AuIrS2 (space group P2/c, no. 13) by DFT-r2SCAN => effective mass of electrons at an angle of 8° to [10−1] 0.20 m_e, effective mass of electrons at an angle of 3° to [101] 0.37 m_e, effective mass of electrons along the crystallographic b axis 0.56 m_e
CoAsTe (space group Pmn2_1, no. 31) by DFT-r2SCAN => elastic constant C44 108 GPa, elastic constant C55 64.8 GPa, elastic constant C66 94.6 GPa
Y2MnRh4Ge3 (space group P-4m2) by DFT-r2SCAN => total magnetic moment per atom 0.00 μ_B/atom
CaScCr2O8 (space group I-4m2, no. 119) by r²SCAN+U => relative change in magnetic moment per unit volumetric strain, (dM/M)/(dV/V) 0.32, bulk modulus (K) 125 GPa
MgZnAl4 (space group Pmmm, no. 47) by DFT-r2SCAN => mean Bader effective charge Q_B of Mg 1.50 e, mean Bader effective charge Q_B of Zn -0.56 e, mean Bader effective charge Q_B of Al -0.24 e
Ba2Pt3CuSi4 (space group P-4m2) by DFT-r2SCAN => R at λ = 450 nm 44 %, R at λ = 550 nm 55 %, R at λ = 633 nm 62 %, R at λ = 650 nm 62 %
C28H40N4O4 (space group P-1, no. 2) by r²SCAN+rVV10 => mean Bader atomic volume of carbon 9.0 Å^3, mean Bader atomic volume of hydrogen 6.1 Å^3, mean Bader atomic volume of oxygen 17.7 Å^3, mean Bader atomic volume of nitrogen 12.9 Å^3
MnCr2VO8 (space group Cmmm) by r²SCAN+U => interband ε_2 at 0.5 eV 1.7, interband ε_2 at 0.75 eV 4.6, interband ε_2 at 1 eV 5.4, interband ε_2 at 1.25 eV 5.2, interband ε_2 at 1.5 eV 5.0, interband ε_2 at 2 eV 4.8
YSc2Al9 (space group P4/mmm, no. 123) by DFT-r2SCAN => Y-site V_zz 1.99 ×10²¹ V/m², Y quadrupolar asymmetry parameter η_Q 0.00, Sc-site V_zz -0.40 ×10²¹ V/m², Sc quadrupolar asymmetry parameter η_Q 0.00, magnitude of the Sc quadrupole coupling constant 2.10 MHz, highest NQR transition frequency for Sc 0.451 MHz
CaMo6Te8 (space group R-3, no. 148) by r²SCAN+rVV10 => magnitude of the Mo quadrupole coupling constant 1.81 MHz, highest NQR transition frequency for Mo 0.520 MHz
ferroferric oxide (space group P2_1, no. 4) by r²SCAN+U => shortest Fe–O bond length 1.86 Å
potassium tetraperoxovanadate (space group I-42m, no. 121) by DFT-r2SCAN => energy above the convex hull 159 meV atom⁻¹, atomisation energy per atom 3.93 eV/atom, ρ_calc 2.88 g/cc
La3Ir4Sn4 (space group I-43m, no. 217) by DFT-r2SCAN => interband ε_2 at 0.5 eV 22, interband ε_2 at 0.75 eV 15, interband ε_2 at 1 eV 18, interband ε_2 at 1.25 eV 26, interband ε_2 at 1.5 eV 27, interband ε_2 at 2 eV 25
Sr2FeIr (space group R3m, no. 160) by r²SCAN+rVV10 => bare plasma frequency ω_pl 1.87 eV, rms Fermi velocity ⟨v_F²⟩^(1/2) 2.76 ×10⁵ m/s, product of resistivity and mean free path 42.3 ×10⁻¹⁶ Ω m², minimum plasma energy ħω_p 1.85 eV, maximum plasma frequency 1.88 eV, best-axis ρλ 41.8 ×10⁻¹⁶ Ω m²
CsTi2OSe2 (space group P4/mmm, no. 123) by DFT-r2SCAN => volume per atom 22.4 Å3/atom
ZrAu4In (space group Cmmm, no. 65) by DFT-r2SCAN => interband ε_2 at 3 eV 19, interband ε_2 at 5 eV 10